Computed values

Cleavage along the (310) plane of aluminum (Fm-3m) (cut between atomic planes 0.63 Å apart) was studied in DFT (r2SCAN), where its cohesive stress at a rigid separation of 0.15 Å equals 7.70 GPa, its cohesive stress at a rigid separation of 0.3 Å equals 12.2 GPa, its cohesive stress at a rigid separation of 0.45 Å equals 14.5 GPa, its cohesive stress at a rigid separation of 0.6 Å equals 15.1 GPa, its cohesive stress at a rigid separation of 0.8 Å equals 14.0 GPa and its cohesive stress at a rigid separation of 1.05 Å equals 11.2 GPa.
Within DFT (r2SCAN), cleavage along a (111) plane decorated with He interstitials in copper (Fm-3m) (4.52 He per nm² or 1 per 4 primitive cells of the plane, neutral cell, cut between atomic planes 2.06 Å apart) (remark: the guests' form in the crystal is probably only metastable) is found to have a cohesive stress at a rigid separation of 0.25 Å of 6.79 GPa, a cohesive stress at a rigid separation of 0.45 Å of 8.29 GPa, a cohesive stress at a rigid separation of 0.58 Å of 8.49 GPa, a cohesive stress at a rigid separation of 0.65 Å of 8.42 GPa, a cohesive stress at a rigid separation of 0.9 Å of 7.70 GPa and a cohesive stress at a rigid separation of 1.4 Å of 5.46 GPa.
Cleavage along a (10-10) plane decorated with Li interstitials in aluminum nitride (P63mc) (wurtzite structure, 1.62 Li per nm² or 1 per 4 primitive cells of the plane, neutral cell, cut between atomic planes 1.79 Å apart, with Al and N outermost on both sides) was studied in DFT (r2SCAN), where its cohesive stress at a rigid separation of 0.25 Å equals 34.3 GPa, its cohesive stress at a rigid separation of 0.45 Å equals 38.7 GPa, its cohesive stress at a rigid separation of 0.65 Å equals 35.6 GPa, its cohesive stress at a rigid separation of 0.9 Å equals 28.6 GPa, its cohesive stress at a rigid separation of 1.4 Å equals 15.4 GPa and its cohesive stress at a rigid separation of 2.2 Å equals 4.68 GPa.
Cleavage along a (111) plane decorated with He interstitials in silicon (Fd-3m) (1.95 He per nm² or 1 per 4 primitive cells of the plane, neutral cell, cut between atomic planes 2.36 Å apart) was studied in DFT (r2SCAN), where its cohesive stress at a rigid separation of 2.2 Å equals 2.36 GPa.
Within DFT (PBEsol), cleavage along a (0001) plane doped with Al at Co sites in cobalt (P63/mmc) (4.78 Al per nm² or 1 per 4 primitive cells of the plane, neutral cell, cut between atomic planes 1.98 Å apart) is found to have a cohesive stress at a rigid separation of 0.25 Å of 27.2 GPa, a cohesive stress at a rigid separation of 0.45 Å of 33.9 GPa, a cohesive stress at a rigid separation of 0.54 Å of 34.4 GPa, a cohesive stress at a rigid separation of 0.65 Å of 33.7 GPa, a cohesive stress at a rigid separation of 0.9 Å of 28.8 GPa and a cohesive stress at a rigid separation of 1.4 Å of 16.7 GPa.